First-principles data

AgCu₄NiSn₂ (R3m), at 8 GPa by PBEsol => density of states within about 0.2 eV of the Fermi level 0.292 states/eV per atom
TaHfCN (R3m) by LDA => density of states within about 0.2 eV of the Fermi level 0.291 states/eV per atom, mean Fermi velocity 7.738 10⁵ m/s
Rb₂Sn₂O₅ (P4/mmm), uniaxial strain ∥ [100]: +2.4%, transverse dimensions constant by LAK (remark: doubtful) => density of states within about 0.2 eV of the Fermi level 0.070 states/eV per atom
MgRuO₃ (R3̄), in the unit cell of MgFeO₃ by LDA => density of states within about 0.2 eV of the Fermi level 0.715 states/eV per atom, largest spin moment on one atom 0.000 μB
WMoCuAl₅ (P4/mmm) by PBEsol => density of states within about 0.2 eV of the Fermi level 0.118 states/eV per atom
HfMoN₂ (P6̄m2), at 6 GPa by LAK => density of states within about 0.2 eV of the Fermi level 0.221 states/eV per atom, mean Fermi velocity 2.107 10⁵ m/s
CsNbSe₃ (Pm3̄m) by vdW-DF-cx => density of states within about 0.2 eV of the Fermi level 0.473 states/eV per atom, shear modulus (Hill average) 37.77 GPa, Young's modulus (Hill average) 95.53 GPa, elastic constant C11 136.2 GPa, elastic constant C12 33.37 GPa, elastic constant C44 30.68 GPa
ReMoTe₄, nanosheet by PBEsol => density of states within about 0.2 eV of the Fermi level 0.365 states/eV per atom
SnGe₉ (Imm2), at 2 GPa by PBE+D3 (remark: doubtful) => density of states within about 0.2 eV of the Fermi level 0.028 states/eV per atom
ScAs (Fm3̄m), in the unit cell of YAs by BLYP => density of states within about 0.2 eV of the Fermi level 0.119 states/eV per atom, shear modulus (Hill average) 29.41 GPa, Young's modulus (Hill average) 68.20 GPa, elastic constant C11 59.30 GPa, elastic constant C12 20.39 GPa, elastic constant C44 38.80 GPa
Ta₂W₂S₄Te₃Se, nanosheet by PBEsol => density of states within about 0.2 eV of the Fermi level 0.633 states/eV per atom
cubic perovskite SrCoO₃, biaxially strained by -3% in the (001) plane by rSCAN => density of states within about 0.2 eV of the Fermi level 0.550 states/eV per atom, spin polarisation near the Fermi level -69.31 %, largest spin moment on one atom 2.087 μB, energy relative to the unstrained cell 11.78 meV/atom, mean in-plane stress, positive in tension -6.977 GPa; vs observed: SrCoO3 (cubic perovskite, Pm-3m): ordered moment 2.5 μB (single crystal, for Co, high-pressure synthesis)
Mg₂Ni₃P (R3̄m) by PW91 => density of states within about 0.2 eV of the Fermi level 0.521 states/eV per atom
Pd₂SeTe (P6̄m2), +2% biaxial strain in (0001), no Poisson relaxation by LDA => density of states within about 0.2 eV of the Fermi level 0.587 states/eV per atom
NbMoCN (P3m1) by WC+SOC => density of states within about 0.2 eV of the Fermi level 0.189 states/eV per atom, mean Fermi velocity 3.544 10⁵ m/s
LiZnSn₂ (P3̄m1) by LDA => density of states within about 0.2 eV of the Fermi level 0.357 states/eV per atom, mean Fermi velocity 8.721 10⁵ m/s